Calculated properties

CeSc(BO3)2 (space group R-3) | r²SCAN+U | absolute value of the nuclear quadrupole coupling constant of boron 2.67 MHz | highest nuclear quadrupole resonance frequency of boron 1.34 MHz | principal component of the electric field gradient at the oxygen site -5.32 ×10²¹ V/m² | O-site field-gradient asymmetry parameter 0.91 | absolute value of the nuclear quadrupole coupling constant of oxygen 3.29 MHz | highest nuclear quadrupole resonance frequency of oxygen 0.884 MHz
Ca2Rh4GeSb3 (space group P-4m2) | r2SCAN | absolute value of the nuclear quadrupole coupling constant of germanium 39.3 MHz | highest nuclear quadrupole resonance frequency of germanium 6.55 MHz